| Crystal | Symmetry | System | Functional | Lowest optical phonon frequency at Γ (PBEsol, negative if imaginary) [cm^-1] | ω_max(Γ) (PBEsol, no NAC) [cm^-1] | Lowest cell-doubling zone-boundary phonon frequency from PBEsol (imaginary frequencies given as negative) [cm^-1] | Largest imaginary phonon frequency from PBEsol (shown as negative, 0 if none) [cm^-1] | Highest phonon frequency calculated with PBEsol [cm^-1] | ⟨ωph⟩ from PBEsol [cm^-1] |
|---|---|---|---|---|---|---|---|---|---|
| tetragonal In2BaTe4 | I422 | element: Ba | PBEsol, harmonic | 29 | 188 | 26 | 0 | 189 | 93 |